DFT results

r²SCAN predicts that a barium atom occupying a cesium lattice site (Ba_Cs) in NiKCs₂F₆ in Fm3̄m, no. 225 (1 out of 8) (remark: doubtful) has a density of states within about 0.4 eV of the Fermi level of 0.440 states/eV per atom, a spin polarisation near the Fermi level of -55.73 %, a net spin moment of the cell of 11 μB and a largest spin moment on one atom of 2.112 μB. r2SCAN+SOC predicts that PdTi₅Sb₂ in C2/c, no. 15 has a density of states within about 0.4 eV of the Fermi level of 1.115 states/eV per atom.